[HSE12s] MgZr9In2 in P4/mmm: N(E) within ~0.4 eV of EF = 0.790 states/eV per atom
[r2SCAN] MgZnSn in Cmc21, no. 36, Ga atom occupying a Zn lattice site (Ga(Zn)), on 1 of 8 sublattice sites: substitutional energy = 0.28 eV
[r²SCAN+rVV10] Sc3Ru3Ge2Si in P-62m, no. 189, neutral vacant Sc site (Va(Sc)), 27-atom host supercell: N(E) within ~0.4 eV of EF = 0.425 states/eV per atom
[HSE06] SnGe4SiN8 in F-43m, no. 216: calculated largest spacing between adjacent energy levels near the Fermi level = 3.305 eV, calculated E_gap (HOMO-LUMO) = 3.305 eV